First-principles data

Sc2Ba3O5S (space group P4/mmm)
functional: DFT-HSE06
computed minimum direct band gap: 3.97 eV

Pb3AlZr5 (space group P6_3/mcm)
functional: PBEsol, Reuss's bound at 300 K
PBEsol Reuss bulk modulus K_R at room temperature: 104.8 GPa

InNi5P (space group P4/mmm), wavelength: 633, thickness: 10
functional: DFT-r2SCAN
minimum ħω_p over polarizations: 2.86 eV
spectral reflectance at 633 nm: 59 %
plasmonic figure of merit −ε′/ε″ at 633 nm: 0.37
L* colour parameter: 80
a* (redness/greenness): -1
CIE b*: 5

USr2N3Cl (space group P6_3/mmc), temperature: 300
functional: DFT-r2SCAN
max. principal κ_L (300 K, BTE, r2SCAN): 6.47 W m-1 K-1
κ_L (avg., isotopically pure, 300 K, r2SCAN-BTE): 5.02 W m-1 K-1
τ_4ph⁻¹/τ_tot⁻¹ for heat-carrying modes (r2SCAN-BTE, T = 300 K): 9 %
phonon mean free path at 50% cumulative lattice thermal conductivity at room temperature (BTE, r2SCAN): 28.3 nm

half-Heusler yttrium palladium bismuthide (space group F-43m)
functional: DFT-r2SCAN
total magnetic moment per atom: 0.0 μ_B/atom

PaBO4 (space group I4_1/amd)
functional: DFT-r2SCAN
computed Kane energy at the minimum direct band gap: 0.00 eV

Nb3Cu2Li7S12 (space group P-42m)
functional: DFT-r2SCAN
calculated density: 2.23 g/cm3
E_coh: 4.24 eV/atom

Mo2BC (space group Cmcm)
functional: time-dependent LDA
main EELS peak energy (TDDFT): 26.7 eV

AlReSi (space group P4/nmm)
functional: DFT-r2SCAN
calculated density: 9.89 g/cm3
E_coh: 5.79 eV/atom

Ti8SrBa7O24 (space group R3m)
functional: r2SCAN+rVV10
volume: 13 Å³/atom

ZnMnBaP2 (space group I-4m2)
functional: r2SCANh
computed minimum direct band gap: 1.47 eV
calculated density: 4.91 g/cm3

Hf2SeBr5 (space group Cm)
functional: rev-vdW-DF2
formation energy: -1.3 eV/atom

TiSeCl (space group Pmmn)
functional: DFT-r2SCAN
minimum ħω_p over polarizations: 0.66 eV
solar absorptance α_s (flat surface): 65 %
plasmonic figure of merit −ε′/ε″ at 633 nm: 0.00
spectral reflectance at 633 nm: 24 %
luminous transmittance in daylight (10 nm film): 57 %
reflectance difference between polarizations at 633 nm: 18 points

PdNaKTe2 (space group Cmc2_1)
functional: DFT-r2SCAN
static dielectric constant κ: 12

Hf2LiCsS5 (space group Cm)
functional: r2SCAN+rVV10
volume: 28 Å³/atom

terbium niobate (space group C2/c)
functional: PBEsol, quasi-harmonic to first order
PBEsol coefficient of linear thermal expansion (CLTE) at room temperature, averaged over the three axes: 9.0 ppm/°C
average linear thermal expansion coefficient from 300 to 1000 K calculated with PBEsol: 10.2 ppm/°C
PBEsol Grüneisen parameter γ at room temperature: 1.56
thermal pressure coefficient αK_T at room temperature (PBEsol): 4.03 MPa/K

CsNbO2F2 (space group P4/mmm)
functional: DFT-r2SCAN
r2SCAN electronic dielectric constant: 3.82

KBr2Cl (space group P4/nmm)
functional: r2SCAN+rVV10
calculated density: 2.79 g/cm3
E_coh: 2.42 eV/atom

half-Heusler MnCoSb (space group F-43m)
functional: r2SCAN+rVV10
volume: 16 Å³/atom

NiCs2Cl6 (space group Fm-3m)
functional: DFT-HSE06
computed minimum direct band gap: 1.90 eV

AlLiCs2Cl6 (space group Fm-3m)
functional: time-dependent LDA
main EELS peak energy (TDDFT): 22.2 eV

indium oxyiodide (space group Pmmn)
functional: DFT-r2SCAN
maximum eigenvalue of the hole effective-mass tensor: 42.53 m0
energy separation to the next band at the valence band maximum: 0.19 eV
minimum energy separation to the next conduction band for states near the CBM: 2.10 eV
smallest separation ΔE_min to the next band for near-edge hole states: 0.00 eV
energy separation between the CBM and the opposite-spin conduction band edge: 0.00 eV
depth of the highest opposite-spin valence state below the valence band maximum: 0.00 eV

WSr3N4 (space group P-42_1c)
functional: an independent-particle absorption spectrum (r2SCAN, shifted to HSE06's gap)
optical birefringence at 589 nm: 0.058
refractive index at 589 nm: 2.43
computed energy of the absorption threshold above the fundamental gap: 0.18 eV

Al2Ru2CaB (space group P4/mmm)
functional: r2SCAN+rVV10
total magnetic moment per atom: 0.0 μ_B/atom

LiHoIn2 (space group Cmcm)
functional: DFT-r2SCAN
volume: 23 Å³/atom

La3Pt2 (space group R-3)
functional: DFT-r2SCAN
total magnetic moment per atom: 0.0 μ_B/atom

Zn2Li3SbO6 (space group C2/m), carriers: electrons
functional: PBEsol, with HSE06's band energies
best-axis electron mobility from a full-matrix-element calculation: 110 cm²/Vs
weighted electron mobility μ(m*_DOS/m_e)^(3/2): 28 cm²/Vs
electron transport relaxation time τ_e: 25 fs
thermopower magnitude at an electron density of 10¹⁸ cm⁻³ from the same model: 330 uV/K
share of electron resistivity from LA and TA phonon scattering (nearest 5%): 0.0 %
electron density-of-states effective mass (HSE06): 0.42 m0

Na2Cs (space group Imma)
functional: DFT-r2SCAN
room-temperature resistivity: 38 micro-ohm cm

TaBa2O3N (space group Immm)
functional: r2SCAN+rVV10
total magnetic moment per atom: 0.0 μ_B/atom

LaNi2P2 (space group I4/mmm)
functional: DFT-r2SCAN
total magnetic moment per atom: 0.0 μ_B/atom

Pb5Sb2Te5 (space group P3m1)
functional: r2SCAN+rVV10
volume: 34 Å³/atom

double perovskite NbLuSr2O6
functional: DFT-HSE06
computed minimum direct band gap: 4.88 eV